Simulation summary

DFT-HSE06 gives AlOsFeV in F-43m a calculated VBM–CBM gap of 0.7 eV.
DFT-HSE06 predicts that Be2RaAs2 in P-3m1 has a calculated direct band gap of 0.75 eV and a calculated electronic band gap E_g with SOC included of 0.51 eV.